Simulation summary

With hybrid DFT (HSE06), we obtain for N 1s core electrons in InAlN2 (Pmc21) an E_B referred to the valence-band maximum (VBM) of 394.12 eV.

With DFT (r2SCAN), we obtain for Ba2V2O7 (P-1) a Ba a-axis RMS displacement at 298 K of 0.107 angstrom, a r.m.s. amplitude of vibration of barium parallel to the b axis at 298 K of 0.113 angstrom, a square root of the c-axis mean-square displacement (MSD) of Ba at 298 K of 0.097 angstrom, a V a-axis RMS displacement at 298 K of 0.095 angstrom, a r.m.s. amplitude of vibration of vanadium parallel to the b axis at 298 K of 0.093 angstrom and a square root of the c-axis mean-square displacement (MSD) of V at 298 K of 0.087 angstrom.

Calculations on Rb2Hg3Te4 (Pbcn) with r2SCAN+rVV10 yield a formation energy from the elements of -0.60 eV per atom.

Calculations on In3AsSe3 (Cm) (temperature: 600 K) with r2SCAN+rVV10 yield an ω at 50% κ_ph accumulation (100 nm grains) of 42 1/cm and an ω at 90% κ_ph accumulation (100 nm grains) of 79 1/cm.

With DFT (r2SCAN), we obtain for LaPd2Ga3 (P6/mmm) an electron–phonon coupling constant λ of 0.53, a relative contribution of the three lowest phonon branches to λ of 24 %, a superconducting transition temperature of 1.2 K, a T_c^aniso of 1.6 K, a superconducting transition temperature from the McMillan formula of 1.3 K and a superconducting transition temperature from the Allen–Dynes formula of 1.3 K.

Calculations on La3Y13O24 (C2) with DFT (r2SCAN) (remark: signs depend on the cell's orientation) yield an electronic contribution to the electro-optic coefficient r32 of -0.12 pm/V, an electronic contribution to the electro-optic coefficient r61 of 0.19 pm/V, an electronic contribution to the electro-optic coefficient r12 of 0.19 pm/V, an electronic contribution to the electro-optic coefficient r43 of -0.12 pm/V, an electronic contribution to the electro-optic coefficient r22 of -0.02 pm/V and an electronic contribution to the electro-optic coefficient r41 of 0.01 pm/V.

With HSE06 + SOC, we obtain for hole carriers in elpasolite-type (NH4)2NaAlF6 (remark: The holes are so heavy that they may hop rather than move in bands, which the calculation assumes) a peak relaxation-time-normalized power factor at 300 K of 19 ×10¹⁰ W/(m K² s), a peak relaxation-time-normalized power factor at 600 K of 18 ×10¹⁰ W/(m K² s) and a peak relaxation-time-normalized power factor at 900 K of 16 ×10¹⁰ W/(m K² s).

Calculations on hole carriers in Sr2Ca3Sb4 (P21/c) with r2SCAN + SOC (remark: The undoped crystal's own electrons and holes change the coefficient by 10 μV/K or more up to 10¹⁸ per cm³ at 300 K, up to 10²⁰ at 600 K and up to 10²⁰ at 900 K, and the second set's often at heavier doping and lower temperature too. Those values, of which some even have their sign reversed, hang on the gap, and on giving electrons and holes the same relaxation time. r2SCAN usually makes a gap too narrow. HSE06 gives these bands a gap of 0.52 eV) yield a Seebeck coefficient S at T = 900 K and doping concentration 1e+18 cm⁻³ of -92 uV/K, a Seebeck coefficient S at T = 900 K and doping concentration 1e+19 cm⁻³ of -79 uV/K, a Seebeck coefficient S at T = 900 K and doping concentration 1e+20 cm⁻³ of 37 uV/K and a Seebeck coefficient S at T = 900 K and doping concentration 1e+21 cm⁻³ of 114 uV/K.

Calculations on HoAsS (Pnma) with DFT (r2SCAN) yield a Ho a-axis RMS displacement at 298 K of 0.077 angstrom, a r.m.s. amplitude of vibration of holmium parallel to the b axis at 298 K of 0.070 angstrom, a square root of the c-axis mean-square displacement (MSD) of Ho at 298 K of 0.071 angstrom, an As a-axis RMS displacement at 298 K of 0.080 angstrom, a r.m.s. amplitude of vibration of arsenic parallel to the b axis at 298 K of 0.077 angstrom and a square root of the c-axis mean-square displacement (MSD) of As at 298 K of 0.076 angstrom.

Calculations on Cr5B3 (I4/mcm) with DFT (r2SCAN) yield a dω/dP of the highest-frequency phonon of 3.1 cm-1/GPa, a Gruneisen parameter of the highest phonon mode of 1.26, a smallest Gruneisen parameter of phonon modes at 50 cm-1 and above of 1.0 and a B of 310 GPa.

With DFT (r2SCAN), we obtain for MgZn4S5 (P3m1) (at 300 K) an a-axis κ_ph within one 100 nm crystallite of 9.1 W m-1 K-1, a b-axis lattice thermal conductivity of a single 100 nm grain of 9.1 W m-1 K-1 and a lattice thermal conductivity κ_L of an individual 100 nm crystallite along the c axis of 3.7 W m-1 K-1.

Calculations on La3CoAlS7 (P63) with DFT (r2SCAN) yield an orientation-averaged linear CTE (100 K) of 6.1 ppm/K, an orientation-averaged linear CTE (200 K) of 8.8 ppm/K, an orientation-averaged linear CTE (300 K) of 9.7 ppm/K, an orientation-averaged linear CTE (400 K) of 10.0 ppm/K, an orientation-averaged linear CTE (500 K) of 10.2 ppm/K and an orientation-averaged linear CTE (700 K) of 10.3 ppm/K.

Experiment gives Sm2S3 (Pnma) a density of 5.69 g/cm³ (α, pycnometry). With DFT (r2SCAN), we obtain for α-samarium(III) sulfide (remark: 4f levels left out) a D_calc of 5.75 g/cm³.

In experiments on PbZr0.5Ti0.5O3 (alloy), the spontaneous polarisation is 35.7 μC/cm² (MOD film on platinum, annealed at 700 C). Calculations on Pb2ZrTiO6 (P4mm) with DFT (r2SCAN) yield a spontaneous polarization of 91.8 μC cm⁻², an upper limit of the energy barrier to polarisation reversal of 49.5 meV atom⁻¹, an upper limit on the depth of the polar energy well of 49.5 meV atom⁻¹, an upper bound on the theoretical polarization switching field of 9.7 MV/cm and a total-energy difference E(nonpolar reference) − E(polar) of 49.5 meV atom⁻¹.

With r2SCAN+rVV10, we obtain for Ba3GdInS6 (R-3c) (temperature: 600 K) a median mean free path (MFP) of heat-conducting phonons of 17 nm, a κ-weighted median phonon speed of 2.3 km s⁻¹ and a median relaxation time of heat-carrying phonons of 6.2 ps.

Calculations on TiP2Se6 (R3) with r2SCAN+rVV10 yield a F_vib(50 K) of 36 meV atom⁻¹, a F_vib(100 K) of 32 meV atom⁻¹, a F_vib(200 K) of 12 meV atom⁻¹, a F_vib(298 K) of -18 meV atom⁻¹, a F_vib(600 K) of -151 meV atom⁻¹ and a F_vib(1000 K) of -385 meV atom⁻¹.